Simulation summary

Q: What does r2SCAN give for Y2CoB10 (space group Pbam)?
A: The interband ε2 (0.5 eV) is 13, the interband ε2 (0.75 eV) is 13, the interband ε2 (1 eV) is 14, the interband ε2 (1.25 eV) is 9.5, the interband ε2 (1.5 eV) is 9.0 and the interband ε2 (2 eV) is 11.